First-principles data

When the surface reaction CH3NH2_ads → CH3_ads + NH2_ads at the N/Ti-terminated (100) surface of TiN is calculated with rev-vdW-DF2, the C–N distance in the transition state, breaking bond is 2.15 Å, the transition-state imaginary-mode wavenumber with immobile slab atoms, sign dropped is 459 cm-1, the Bader charge on the adsorbate in the transition state (net) is -0.49 e and the zero-point energy contribution to the forward activation barrier is -0.20 eV.